{"formula": "orthorhombic Sc2Pt3In5", "sg": "Cmc21, #36", "xc": "DFT-r2SCAN", "Bader volume averaged over Sc sites [Å³]": 12.4, "Bader volume averaged over Pt sites [Å³]": 26.5, "Bader volume averaged over In sites [Å³]": 20.1}
{"formula": "monoclinic Hf2Pd3Au4", "sg": "C2/m, #12", "xc": "DFT-r2SCAN", "Bader volume averaged over Hf sites [Å³]": 12.5, "Bader volume averaged over Pd sites [Å³]": 16.9, "Bader volume averaged over Au sites [Å³]": 19.1}
{"formula": "rhombohedral Ni3Co3Se8", "sg": "R-3m, #166", "xc": "DFT-r2SCAN", "Bader volume averaged over Ni sites [Å³]": 12.8, "Bader volume averaged over Co sites [Å³]": 10.2, "Bader volume averaged over Se sites [Å³]": 21.2}
{"formula": "hexagonal La2Pd2GeP", "sg": "P-6m2, #187", "xc": "DFT-r2SCAN", "Bader volume averaged over La sites [Å³]": 21.6, "Bader volume averaged over Pd sites [Å³]": 22.0, "Bader volume averaged over Ge sites [Å³]": 23.0, "Bader volume averaged over P sites [Å³]": 22.6}
{"formula": "orthorhombic Pd4Au3", "sg": "Immm, #71", "xc": "DFT-r2SCAN", "Bader volume averaged over Pd sites [Å³]": 15.1, "Bader volume averaged over Au sites [Å³]": 17.2}
{"formula": "tetragonal TiTaCu2Si4", "sg": "P4mm, #99", "xc": "DFT-r2SCAN", "Bader volume averaged over Ti sites [Å³]": 9.8, "Bader volume averaged over Ta sites [Å³]": 14.2, "Bader volume averaged over Cu sites [Å³]": 11.8, "Bader volume averaged over Si sites [Å³]": 15.5}
{"formula": "orthorhombic Ta4Mn3Co", "sg": "Pmmm, #47", "xc": "DFT-r2SCAN", "Bader volume averaged over Ta sites [Å³]": 14.6, "Bader volume averaged over Mn sites [Å³]": 13.9, "Bader volume averaged over Co sites [Å³]": 13.9}
{"formula": "hexagonal Y3Ge5", "sg": "P-62c, #190", "xc": "DFT-r2SCAN", "Bader volume averaged over Y sites [Å³]": 16.3, "Bader volume averaged over Ge sites [Å³]": 24.6}
{"formula": "La6RhPd3", "sg": "P21/c", "xc": "DFT-r2SCAN", "Bader volume averaged over La sites [Å³]": 27.6, "Bader volume averaged over Rh sites [Å³]": 31.5, "Bader volume averaged over Pd sites [Å³]": 34.7}
{"formula": "monoclinic Ca8Pd2Sb", "sg": "C2/m, #12", "xc": "DFT-r2SCAN", "Bader volume averaged over Ca sites [Å³]": 19.7, "Bader volume averaged over Pd sites [Å³]": 60.5, "Bader volume averaged over Sb sites [Å³]": 64.9}
{"formula": "YPd2Ag", "sg": "P4/mmm", "xc": "DFT-r2SCAN", "Bader volume averaged over Y sites [Å³]": 13.6, "Bader volume averaged over Pd sites [Å³]": 19.8, "Bader volume averaged over Ag sites [Å³]": 18.4}
{"formula": "tetragonal Ni9AlSi2", "sg": "P4/mmm, #123", "xc": "DFT-r2SCAN", "Bader volume averaged over Ni sites [Å³]": 11.2, "Bader volume averaged over Al sites [Å³]": 4.9, "Bader volume averaged over Si sites [Å³]": 10.7}